GGA-PBEsol run on tetragonal CaAg2SnS4 (I-42m, #121), N replacing S (NS), 1 out of 16 (remark: doubtful: the moment doesn't fit the electron count, so bands are partly filled on this k-mesh) finished: net spin magnetization integrated over the cell = 0.693 μB, max. atomic spin moment ms = 0.202 μB